Computed values

Si vacancy near the SiO₂/Si₀.₇₅Ge₀.₂₅(001) interface (Si₀.₇₅Ge₀.₂₅ strained to Si), 3.5 Å into Si₀.₇₅Ge₀.₂₅ from interface 1, local environment 1 Ge + 3 Si by HSE06 (remark: one site in one model; a metastable level; the defect moves or rebonds away from this site; a nearby site is lower; a lower state of another sort isn't counted; this method missed its lab check; includes rebonding) -> vertical charge transition level above the Si₀.₇₅Ge₀.₂₅ VBM (charge +2 → +1) -0.20 eV, mass-weighted distortion ΔQ (+2/+1) 11.2 amu^½ Å